Simulation summary

Task: estimate the r2SCAN+rVV10 result for NiSnS$_{2}$Br$_{2}$ (space group R-3m).
Answer: m*$_{DOS}$,e 1.48 m_0, m*$_{e}$ along the lightest axis 0.39 m_0, effective electron mass m$_{n}$* in the direction of largest mass 7.49 m_0, splitting between the lowest and next conduction bands at the conduction band minimum 0.74 eV, hole DOS mass 2.80 m_0 and hole effective mass in the lightest direction 1.32 m_0

Q: What does r2SCAN+rVV10 give for Tl$_{2}$PdSiS$_{4}$ (space group I4/mcm)?
A: The m*$_{DOS}$,e is 1.18 m_0, the m*$_{e}$ along the lightest axis is 0.152 m_0, the effective electron mass m$_{n}$* in the direction of largest mass is 0.982 m_0, the splitting between the lowest and next conduction bands at the conduction band minimum is 0.37 eV, the hole DOS mass is 0.596 m_0 and the hole effective mass in the lightest direction is 0.431 m_0.

Task: estimate the r2SCAN+rVV10 result for thorium nitride iodide (space group P4/nmm).
Answer: m*$_{DOS}$,e 1.06 m_0, m*$_{e}$ along the lightest axis 0.56 m_0, effective electron mass m$_{n}$* in the direction of largest mass 6.13 m_0, splitting between the lowest and next conduction bands at the conduction band minimum 0.64 eV, hole DOS mass 5.03 m_0 and hole effective mass in the lightest direction 0.89 m_0

Q: What does r2SCAN+rVV10 give for scandium(III) iodide (space group P6$_{3}$/mmc)?
A: The m*$_{DOS}$,e is 1.49 m_0, the m*$_{e}$ along the lightest axis is 0.39 m_0, the effective electron mass m$_{n}$* in the direction of largest mass is 3.75 m_0, the splitting between the lowest and next conduction bands at the conduction band minimum is 0.23 eV, the hole DOS mass is 2.20 m_0 and the hole effective mass in the lightest direction is 0.67 m_0.

Task: estimate the DFT (r2SCAN) result for rubidium metazirconate (space group Cmc2$_{1}$).
Answer: m*$_{DOS}$,e 0.47 m_0, m*$_{e}$ along the lightest axis 0.47 m_0, effective electron mass m$_{n}$* in the direction of largest mass 0.49 m_0, splitting between the lowest and next conduction bands at the conduction band minimum 1.06 eV, hole DOS mass 3.95 m_0 and hole effective mass in the lightest direction 1.30 m_0

Task: estimate the DFT (r2SCAN) result for orthorhombic magnesium silicon nitride (space group Pna2$_{1}$).
Answer: m*$_{DOS}$,e 0.36 m_0, m*$_{e}$ along the lightest axis 0.36 m_0, effective electron mass m$_{n}$* in the direction of largest mass 0.38 m_0, splitting between the lowest and next conduction bands at the conduction band minimum 1.27 eV, hole DOS mass 3.14 m_0 and hole effective mass in the lightest direction 0.95 m_0

Q: What does r2SCAN+rVV10 give for NaCaIBr$_{2}$ (space group Cmcm)?
A: The m*$_{DOS}$,e is 1.18 m_0, the m*$_{e}$ along the lightest axis is 0.42 m_0, the effective electron mass m$_{n}$* in the direction of largest mass is 1.91 m_0, the splitting between the lowest and next conduction bands at the conduction band minimum is 0.23 eV, the hole DOS mass is 2.48 m_0 and the hole effective mass in the lightest direction is 0.37 m_0.

Task: estimate the DFT (r2SCAN) result for stannous iodide (space group P-3m1).
Answer: m*$_{DOS}$,e 0.42 m_0, m*$_{e}$ along the lightest axis 0.27 m_0, effective electron mass m$_{n}$* in the direction of largest mass 1.25 m_0, splitting between the lowest and next conduction bands at the conduction band minimum 0.72 eV, hole DOS mass 0.79 m_0 and hole effective mass in the lightest direction 0.55 m_0

Q: What does DFT (r2SCAN) give for delafossite AgAlO2 (space group R-3m)?
A: The m*$_{DOS}$,e is 0.65 m_0, the m*$_{e}$ along the lightest axis is 0.27 m_0, the effective electron mass m$_{n}$* in the direction of largest mass is 1.06 m_0, the hole DOS mass is 9.54 m_0, the hole effective mass in the lightest direction is 1.32 m_0 and the largest principal effective mass of holes is 1.47 m_0.

Q: What does DFT (r2SCAN) give for Ga$_{2}$SiO$_{5}$ (space group Pnma)?
A: The m*$_{DOS}$,e is 0.37 m_0, the m*$_{e}$ along the lightest axis is 0.33 m_0, the effective electron mass m$_{n}$* in the direction of largest mass is 0.41 m_0, the splitting between the lowest and next conduction bands at the conduction band minimum is 2.68 eV, the hole DOS mass is 8.37 m_0 and the hole effective mass in the lightest direction is 2.45 m_0.

Q: What does DFT (r2SCAN) give for Li$_{2}$Ge$_{4}$O$_{9}$ (space group Pca2$_{1}$)?
A: The m*$_{DOS}$,e is 0.43 m_0, the m*$_{e}$ along the lightest axis is 0.41 m_0, the effective electron mass m$_{n}$* in the direction of largest mass is 0.45 m_0, the splitting between the lowest and next conduction bands at the conduction band minimum is 0.94 eV, the hole DOS mass is 3.81 m_0 and the hole effective mass in the lightest direction is 1.82 m_0.

Task: estimate the r2SCAN+rVV10 result for Tl$_{2}$PbHfSe$_{4}$ (space group C2/c).
Answer: m*$_{DOS}$,e 0.31 m_0, m*$_{e}$ along the lightest axis 0.23 m_0, effective electron mass m$_{n}$* in the direction of largest mass 0.45 m_0, splitting between the lowest and next conduction bands at the conduction band minimum 0.81 eV, hole DOS mass 0.34 m_0 and hole effective mass in the lightest direction 0.20 m_0